Computed values

Calculations on monoclinic La₂Zn₃Ag₅ (C2, monoclinic) with optB88-vdW yield a density of states within about 0.2 eV of the Fermi level of 0.629 states/eV per atom.

Calculations on CaZn2O3 (P3m1) (at 3 GPa) with GGA-PBEsol yield a mean electron effective mass of 0.23 electron masses.